r2SCAN gives Fd-3m Ge_(1−x)Cd_x with x = 1.56% (6.8×10²⁰ substitutional Cd atoms per cm³) (periodic array of neutral dopants, at the undoped r2SCAN lattice, no spin-orbit coupling, conduction band edge taken at L) (remark: not checked against measurements) a conduction valley offset ΔEΓ from the band edge (undoped host) of -0.062 eV, a change in Γ-valley energy upon doping, measured from the conduction band edge of 0.007 eV, an energy of the conduction-band valley 0.81 of the way from the zone centre to X in the undoped crystal, measured from the conduction-band edge of 0.346 eV and a change from undoped to doped in the band-edge-referenced energy of the conduction valley 0.81 of the way from the zone centre to X of -0.002 eV.

r2SCAN predicts that Fd-3m Ge_(1−x)S_x with x = 1.56% (6.8×10²⁰ substitutional S atoms per cm³) (periodic array of neutral dopants, at the undoped r2SCAN lattice, no spin-orbit coupling, conduction band edge taken at L) (remark: not checked against measurements; its carriers are neither clearly free nor bound) has a conduction valley offset ΔEΓ from the band edge (undoped host) of -0.062 eV and an energy of the conduction-band valley 0.81 of the way from the zone centre to X in the undoped crystal, measured from the conduction-band edge of 0.346 eV.

TASK on r²SCAN geometries predicts that GaAlAs2 (P-4m2) doped with silicon to 6.8×10²⁰ cm⁻³ (6.25% of the gallium sites) (ordered alloy, periodic array of neutral dopants, at the undoped r2SCAN lattice, no spin-orbit coupling) (remark: not checked against measurements) has a conduction valley offset ΔEΓ from the band edge (undoped host) of 0.160 eV, a change in Γ-valley energy upon doping, measured from the conduction band edge of 0.010 eV, an energy of the conduction valley at 0.94 along Γ→M above the CBM, undoped host of 0.352 eV and a doping-induced change in the separation from the CB minimum of the conduction valley at 0.94 along Γ→M of 0.018 eV.

HSE06 on r²SCAN geometries predicts that GaAlAs2 (P-4m2) doped with zinc to 6.8×10²⁰ cm⁻³ (6.25% of the gallium sites) (ordered alloy, periodic array of neutral dopants, at the undoped r2SCAN lattice, no spin-orbit coupling) (remark: not checked against measurements) has a conduction valley offset ΔEΓ from the band edge (undoped host) of 0.051 eV, a change in Γ-valley energy upon doping, measured from the conduction band edge of 0.009 eV, an energy of the conduction valley at 0.94 along Γ→M above the CBM, undoped host of 0.254 eV and a doping-induced change in the separation from the CB minimum of the conduction valley at 0.94 along Γ→M of -0.011 eV.

LAK on r²SCAN geometries predicts that Ge (Fd-3m) substitutionally doped with 1.4×10²¹ cm⁻³ V (3.12 at.%) (periodic array of neutral dopants, at the undoped r2SCAN lattice, no spin-orbit coupling, conduction band edge taken at L) (remark: not checked against measurements) has a conduction valley offset ΔEΓ from the band edge (undoped host) of 0.032 eV, a change in Γ-valley energy upon doping, measured from the conduction band edge of 0.076 eV, an energy of the conduction-band valley 0.81 of the way from the zone centre to X in the undoped crystal, measured from the conduction-band edge of 0.301 eV and a change from undoped to doped in the band-edge-referenced energy of the conduction valley 0.81 of the way from the zone centre to X of 0.031 eV.